DFT results

hcp Ru (11-22)[1-100] symmetrical tilt grain boundary containing H, interstitial segregant, 1.06 atoms/nm² of boundary by PBEsol + Landauer transport (remark: the same calculation in r2SCAN missed its lab check on pure metals' clean boundaries; may not be converged) → specific resistance added to the clean boundary's 0.002 fΩ m², specific resistance 0.395 fΩ m², mean electron reflection probability 39.8 %, Landauer conductance per area 1.006 ×10¹⁵ S/m²
interstitial O at the Σ3 (111)[1-10] symmetric tilt grain boundary in CsCl-type RuAl, 3.24 at/nm² of solute by r²SCAN + Landauer transport (remark: this method missed its lab check on pure metals' clean boundaries; may not be converged) → specific resistance added to the clean boundary's -0.34 fΩ m², specific resistance 1.16 fΩ m², mean electron reflection probability 61.7 %, Landauer conductance per area 0.5307 ×10¹⁵ S/m²